First-principles data

tetragonal ZnAg<sub>2</sub>Zr<sub>3</sub> (space group No. 123) | r2SCAN meta-GGA | mean Bader atomic volume of zirconium 16.9 Å3 | mean Bader atomic volume of silver 23.5 Å3 | mean Bader atomic volume of zinc 19.8 Å3
triclinic Zr<sub>4</sub>Li<sub>3</sub>F<sub>19</sub> (space group No. 2) | r2SCAN meta-GGA | CBM effective mass 46.00 m₀
cubic InRuCoHf (space group No. 216) | r2SCAN meta-GGA | magnetic moment 0.00 μB per atom
tetragonal Al<sub>4</sub>AgSc<sub>5</sub> (space group No. 123) | r2SCAN meta-GGA | cell volume per atom 19.4 Å³/atom